Calculations on the (10-12) surface of Th5Pb3 (P6_3/mcm, #193) with DFT (r2SCAN) yield a work function of 3.57 eV. Calculations on the (102) surface of SrTh3As4 (Pmmm, #47) with r2SCAN+rVV10 yield a work function of 3.01 eV. Calculations on the (111) surface of Sc3AlO (Pm-3m) with DFT (r2SCAN) yield a work function of 4.04 eV. Calculations on the (110) surface of RhIr7 (Fm-3m) with DFT (r2SCAN) yield a work function of 5.11 eV. Calculations on the (10-18) surface of Sc3Cu2Ga (P-3m1, #164) with r2SCAN+rVV10 yield a work function of 3.56 eV. Calculations on the (001) surface of Ag2Te2O7 (Imma) with DFT (r2SCAN) yield a work function of 6.11 eV. With DFT (r2SCAN), we obtain for the (1-31) surface of Ti7Ta8CoC16 (P-1, #2) (no spin) a work function of 3.85 eV. Calculations on the (150) surface of V5SiC2 (Cmcm, #63) with DFT (r2SCAN) yield a work function of 4.10 eV. Calculations on the (100) surface of Nb5ZnSb2 (I4/mcm, #140) with DFT (r2SCAN) yield a work function of 4.21 eV. With DFT (r2SCAN), we obtain for the (111) surface of LaRu2B2 (Fddd, #70) a work function of 2.88 eV. Calculations on the (100) surface of Sc4As2O (I4/mmm) with r2SCAN+rVV10 yield a work function of 3.34 eV. Calculations on the (10-2) surface of ordered Mg1.5Zn0.5Au3 (P2_1/m, #11) with DFT (r2SCAN) yield a work function of 4.31 eV. With DFT (r2SCAN), we obtain for the (11-20) surface of NiZnSb2 (P-3m1, #164) (no spin) a work function of 4.43 eV. With DFT-PBEsol, we obtain for the (100) surface of NdIr2 (Fd-3m) a work function of 3.82 eV. With DFT (r2SCAN), we obtain for the (40-1) surface of La2WN3 (C2/m, #12) a work function of 2.63 eV. With DFT (r2SCAN), we obtain for the (10-1) surface of HfTi5C3 (C2/m, #12) a work function of 3.49 eV.